Calculated properties

| compound | space group | case | theory | remark | result |
|---|---|---|---|---|---|
| (001) FeZn2 surface | #63 | 4.2 Å film | DFT-PBEsol | doubtful | density of states within about 0.2 eV of the Fermi energy 0.937 states/eV per atom |
| (110) Ta5Rh4Pt surface | #123 | 6.0 Å film | r²SCAN+D3(BJ)+SOC | - | density of states within about 0.2 eV of the Fermi energy 0.914 states/eV per atom |
| Sr4IrAu | P4/mmm | (101) surface, 12.7 Å film | DFT-HSE06 | - | density of states within about 0.2 eV of the Fermi energy 0.382 states/eV per atom |
| (101) Sc5Pd4Au surface | #123 | 12.8 Å film | DFT-HSE06 | - | density of states within about 0.2 eV of the Fermi energy 0.505 states/eV per atom |
| Ti3Ru2Sn3 | P-62m | - | DFT-PBEsol | - | density of states within about 0.2 eV of the Fermi energy 0.467 states/eV per atom; Hill shear modulus 66.54 GPa; Young's modulus E in the Hill approximation 173.0 GPa; elastic stiffness c11 238.5 GPa; elastic stiffness c12 119.6 GPa; elastic stiffness c13 82.50 GPa |
| (001) Ta3GeSi5 surface | #5 | 6.6 Å film | DFT-r2SCAN | - | density of states within about 0.2 eV of the Fermi energy 0.628 states/eV per atom |
| (100) VW4Si3 surface | #140 | 9.6 Å film | rev-vdW-DF2 | - | density of states within about 0.2 eV of the Fermi energy 0.702 states/eV per atom |
| (110) Pt3AuZn4 surface | #123 | 8.1 Å film | DFT-PBEsol | - | density of states within about 0.2 eV of the Fermi energy 0.373 states/eV per atom |
| (110) MgZr2Pt surface | #99 | 11.7 Å film | r²SCAN+SOC | - | density of states within about 0.2 eV of the Fermi energy 0.684 states/eV per atom |
| Ca2RhN2 | I4/mmm | (001) surface, 18.4 Å film | DFT-PBEsol | - | density of states within about 0.2 eV of the Fermi energy 0.720 states/eV per atom |
| TiPtNiZn | I-4m2 | - | DFT-PBEsol | doubtful: the average over energy may be far from the value at the Fermi level itself, and can even change the other way | density of states within about 0.2 eV of the Fermi energy 0.639 states/eV per atom |
| (110) TaCo4Al5 surface | #123 | 8.0 Å film | vdW-DF-cx | - | density of states within about 0.2 eV of the Fermi energy 0.706 states/eV per atom |
| (311) tungsten surface | #223 | 5.1 Å film | DFT-HSE06 | - | density of states within about 0.2 eV of the Fermi energy 0.679 states/eV per atom |
| (0001) Pt2Cu surface | #194 | 13.2 Å film | r²SCAN+D3(BJ)-ATM | doubtful | density of states within about 0.2 eV of the Fermi energy 0.937 states/eV per atom |
| Ta3W2Mo | - | (100)-oriented slab, about 8 Å thick (on the ordered crystal's own axes), with Ru for the outermost W | DFT-r2SCAN | - | density of states within about 0.2 eV of the Fermi energy 0.896 states/eV per atom |
| Ti3Ni3GeSi2 | - | (10-10) film, about 10 Å thick (on the ordered crystal's own axes), with Pb for the outermost Si | DFT-r2SCAN | - | density of states within about 0.2 eV of the Fermi energy 0.768 states/eV per atom |
| MoRuNi | - | (010)-oriented slab, about 8 Å thick (on the ordered crystal's own axes), with Co for the outermost Ni | DFT (LDA) | - | density of states within about 0.2 eV of the Fermi energy 1.157 states/eV per atom; spin polarization near the Fermi level -14.57 %; maximum local spin moment 1.056 μ_B |
| Ca3YZr2N6 | C2/m | (010) surface, 10.0 Å film | DFT-r2SCAN | - | density of states within about 0.2 eV of the Fermi energy 0.621 states/eV per atom |
| Ti2Rh | I4/mmm | (001) surface, 19.4 Å film | DFT-HSE06 | - | density of states within about 0.2 eV of the Fermi energy 0.693 states/eV per atom |
| TaSiP | #129 | - | DFT (LDA) | - | density of states within about 0.2 eV of the Fermi energy 0.238 states/eV per atom |
| Mn2Ge | P63/mmc | (10-10) surface, 14.2 Å film | DFT (LDA) | - | density of states within about 0.2 eV of the Fermi energy 1.143 states/eV per atom; spin polarization near the Fermi level -7.25 %; maximum local spin moment 3.196 μ_B |
| ordered SnS1.5Te0.5 | #26 | two-dimensional (2D) nanosheet, 1 layer | rVV10 | - | density of states within about 0.2 eV of the Fermi energy 0.213 states/eV per atom |
| TiRh2Si | #139 | - | DFT-PBEsol | - | density of states within about 0.2 eV of the Fermi energy 0.482 states/eV per atom; Fermi velocity averaged over the Fermi surface 2.803 10⁵ m/s; Hill shear modulus 62.80 GPa; Young's modulus E in the Hill approximation 173.3 GPa; elastic stiffness c11 284.5 GPa; elastic stiffness c12 256.8 GPa |
| HfPtPd2 | #63 | - | DFT-HSE06 | - | density of states within about 0.2 eV of the Fermi energy 0.202 states/eV per atom |